Calculated properties

PET-OMat-S (machine-learned potential) run on intermetallic LaNiIn2 (Cmmm, #65) finished: lowest optical-branch frequency at the BZ center (negative for an imaginary mode) = 34.59 cm⁻¹
SevenNet-0 (machine-learned potential) run on Ge3Si5 (Pmm2), +4.5% biaxial strain in the (001) plane, other dimensions held finished: lowest optical-branch frequency at the BZ center (negative for an imaginary mode) = 94.46 cm⁻¹
DFT-PBEsol run on trigonal Te finished: lowest optical-branch frequency at the BZ center (negative for an imaginary mode) = 78.08 cm⁻¹
DFT-r2SCAN run on Cd3SSeTe (P3m1, #156), +3% equibiaxial strain in (0001), other strain components zero finished: lowest optical-branch frequency at the BZ center (negative for an imaginary mode) = 30.86 cm⁻¹
MACE-MPA-0 (machine-learned potential) run on Zn3SeTe2 (I-4m2) finished: lowest optical-branch frequency at the BZ center (negative for an imaginary mode) = 49.06 cm⁻¹
MACE-MPA-0 (machine-learned potential) run on W4GeC3 (P-43m, #215) finished: lowest optical-branch frequency at the BZ center (negative for an imaginary mode) = 44.69 cm⁻¹
GFN1-xTB (tight binding) run on SiGe (I-4m2, #119) finished: lowest optical-branch frequency at the BZ center (negative for an imaginary mode) = 72.60 cm⁻¹
DFT-PBEsol run on SiGe5 (I-4m2, #119), P = 4.5 GPa finished: lowest optical-branch frequency at the BZ center (negative for an imaginary mode) = 64.81 cm⁻¹
DFT-PBEsol run on B2 LiHg, uniaxial strain ε = +1.5% along [110] finished: lowest optical-branch frequency at the BZ center (negative for an imaginary mode) = 275.0 cm⁻¹
MACE-MPA-0 (machine-learned potential) run on YPdZnAl (F-43m) finished: lowest optical-branch frequency at the BZ center (negative for an imaginary mode) = 76.72 cm⁻¹
SevenNet-l3i5 (machine-learned potential) run on intermetallic CoGaAl (F-43m, #216) finished: lowest optical-branch frequency at the BZ center (negative for an imaginary mode) = 189.7 cm⁻¹
Stillinger-Weber (force field) run on CdHgZnS3 (cadmium mercury zinc sulfide) (P3m1, #156) finished: lowest optical-branch frequency at the BZ center (negative for an imaginary mode) = 56.37 cm⁻¹
SevenNet-l3i5 (machine-learned potential) run on HfCoB2 (hafnium cobalt boride) (I-4m2, #119) (remark: doubtful: it relaxed to a cell whose proportions differ from the given one's by over 8%) finished: lowest optical-branch frequency at the BZ center (negative for an imaginary mode) = 77.22 cm⁻¹
Tersoff (force field) run on GeSi2 (I-4m2), -1% biaxial strain in the (001) plane finished: lowest optical-branch frequency at the BZ center (negative for an imaginary mode) = 151.0 cm⁻¹
PET-OMAD-S+D3(BJ) (machine-learned potential) run on Zn2PCl (P3m1) finished: lowest optical-branch frequency at the BZ center (negative for an imaginary mode) = 45.38 cm⁻¹
DFT-PBEsol run on LiPb (Fd-3m) finished: lowest optical-branch frequency at the BZ center (negative for an imaginary mode) = 80.13 cm⁻¹
SevenNet-0 (machine-learned potential) run on Na2CoNiO4 (P-3m1) finished: lowest optical-branch frequency at the BZ center (negative for an imaginary mode) = -54.75 cm⁻¹
GFN1-xTB (tight binding) run on cubic InAs (F-43m, #216), -2.4% equibiaxial strain in (001), other strain components zero finished: lowest optical-branch frequency at the BZ center (negative for an imaginary mode) = 248.9 cm⁻¹
SevenNet-l3i5 (machine-learned potential) run on KLiTe (potassium lithium telluride) (P4/nmm, #129), biaxial ε∥ = +2%, (001) plane finished: lowest optical-branch frequency at the BZ center (negative for an imaginary mode) = 60.56 cm⁻¹
DFT-PBEsol run on trigonal Mg3Sb2, biaxial ε∥ = -0.75%, (0001) plane finished: lowest optical-branch frequency at the BZ center (negative for an imaginary mode) = 76.79 cm⁻¹
SevenNet-l3i5 (machine-learned potential) run on InGaZnO4 (indium gallium zinc oxide) (R3m, #160), biaxial ε∥ = +2.4%, (0001) plane finished: lowest optical-branch frequency at the BZ center (negative for an imaginary mode) = 87.02 cm⁻¹
DFT-PBE run on Rb2SnF6 (rubidium tin fluoride) (P-3m1, #164) finished: lowest optical-branch frequency at the BZ center (negative for an imaginary mode) = 30.60 cm⁻¹, mean high-frequency relative permittivity = 2.103, n_avg (long-wavelength limit, mean over directions) = 1.450, optical anisotropy Δn (ne − no) = -0.015
PET-OMat-S (machine-learned potential) run on Ni3Ag3Sn2 (Pm) finished: lowest optical-branch frequency at the BZ center (negative for an imaginary mode) = 51.01 cm⁻¹
DFT (LDA) run on BiTaC2 (R3m) finished: lowest optical-branch frequency at the BZ center (negative for an imaginary mode) = 61.17 cm⁻¹
DFT (LDA) run on rock-salt LiCl (Fm-3m), -1% biaxial strain in the (110) plane finished: lowest optical-branch frequency at the BZ center (negative for an imaginary mode) = 231.1 cm⁻¹
DFT-PBEsol run on In3AsSb2 (Imm2, #44), uniaxial strain ε = -1.5% along [100] finished: lowest optical-branch frequency at the BZ center (negative for an imaginary mode) = 34.03 cm⁻¹
SevenNet-l3i5 (machine-learned potential) run on Ce2RuAlO6 (cerium ruthenium aluminum oxide) (P4/mmm, #123) finished: lowest optical-branch frequency at the BZ center (negative for an imaginary mode) = -151.0 cm⁻¹
DFT-PBE run on GaAlAsSb (P3m1, #156), +1.6% equibiaxial strain in (0001), other strain components zero finished: lowest optical-branch frequency at the BZ center (negative for an imaginary mode) = 54.65 cm⁻¹
MACE-MPA-0 (machine-learned potential) run on InGaAsBi (Cm) finished: lowest optical-branch frequency at the BZ center (negative for an imaginary mode) = 32.71 cm⁻¹
MACE-MPA-0 (machine-learned potential) run on K2TaSbO6 (P4/mmm, #123) finished: lowest optical-branch frequency at the BZ center (negative for an imaginary mode) = 53.46 cm⁻¹
PET-OMat-S (machine-learned potential) run on Hf2TaTiN4 (Cmmm) finished: lowest optical-branch frequency at the BZ center (negative for an imaginary mode) = -67.20 cm⁻¹
CHGNet 0.3.0 (machine-learned potential) run on intermetallic NbW (Cmmm, #65) finished: lowest optical-branch frequency at the BZ center (negative for an imaginary mode) = 68.28 cm⁻¹